Simulation summary

[r²SCAN on HSE06 geometries] bixbyite In2O3 (Ia-3), Hg on In's site, charge 0, spin 1/2, on the In site with 6 O at a mean 2.19 Å, about C2 symmetry, nucleus: In with 6 O at 2.14 to 2.23 Å, 4.35 Å from the atom with the most spin, mean of 2 alike: quadrupolar coupling constant C_Q of ¹¹⁵In = -131 MHz, Voronoi spin population of the atom = -0.002 electrons